bare Mo(110), surface Mo atom (bonded to 10 Mo, and to N of the adsorbate; 0.2 Å above the adsorbate-free surface's top heavy atom; one of 3 alike) beside intact adsorbed Hf(NEt2)4, coverage 0.65 per nm² by r2SCAN ΔSCF on r2SCAN+rVV10 geometries (remark: its lab check passed, but had no case like this) -> core-level Mo 3d5/2 binding energy (from the Fermi level, calibrated to one measured line) 227.78 eV, core-level Mo 3d5/2 binding-energy shift (relative to the substrate's own line) -0.11 eV, initial-state part of the Mo 3d5/2 shift (relative to the substrate's own line) 0.01 eV, final-state (screening) part of the Mo 3d5/2 shift (relative to the substrate's own line) -0.12 eV